* KNa2VO8 (space group I-42m): PBEsol (remark: doubtful: the cell and its end members may not have kept one structure) mixing energy relative to K3VO8 and Na3VO8 in the I-42m structure 11.94 meV/atom